Crystal & Space group & Theory & Result & expt. \\
\hline
rhombohedral CsSbO₃ & R-3 & DFT (r2SCAN) & density 5.01 g/cm³; energy above competing phases -9 meV/atom; cohesive energy 4.06 eV/atom & - \\
ZrReSi & P-62m & DFT (r2SCAN) & density 10.56 g/cm³; cohesive energy 6.80 eV/atom; states at Fermi level 0.24 per eV per atom & - \\
Ti3Fe4Zn & Im-3m & DFT (r2SCAN) & density 6.69 g/cm³; energy above competing phases 104 meV/atom; cohesive energy 4.40 eV/atom; states at Fermi level 0.56 per eV per atom & - \\
cubic YH₃ & Fm-3m & DFT (r2SCAN) & density 4.45 g/cm³; energy above competing phases 85 meV/atom; cohesive energy 3.41 eV/atom; states at Fermi level 0.07 per eV per atom & YH3 (hexagonal, P-3c1): density 3.946 g/cm³ \\
orthorhombic Ba₃NbSb₂NTe & Pnma & DFT (r2SCAN) & density 4.94 g/cm³; energy above competing phases 205 meV/atom; cohesive energy 4.36 eV/atom & - \\
tetragonal HfSiSe & P4/nmm & DFT (r2SCAN) & density 8.20 g/cm³; energy above competing phases -36 meV/atom; cohesive energy 5.62 eV/atom; states at Fermi level 0.17 per eV per atom & density 8.65 g/cm³ (tetragonal, X-ray density) \\
hexagonal TiO & P-62m & DFT (r2SCAN) & density 5.17 g/cm³; energy above competing phases -70 meV/atom; cohesive energy 6.57 eV/atom; states at Fermi level 0.09 per eV per atom & TiO (NaCl type, Fm-3m): density 4.93 g/cm³ (vacancies on both sublattices); TiO (phase not stated): cohesive energy 6.44 eV per atom \\
trigonal Pt₂InSb & P-3m1 & DFT (r2SCAN) & density 12.70 g/cm³; energy above competing phases 25 meV/atom; cohesive energy 4.63 eV/atom; states at Fermi level 0.37 per eV per atom & - \\